DFT results

Calculations on the (0001) surface of KBi(BO3)2 (R-3) with HSE06, with the vacuum from r²SCAN+rVV10 yield an electron affinity χ of the lowest-energy surface calculated with HSE06 of 2.03 eV.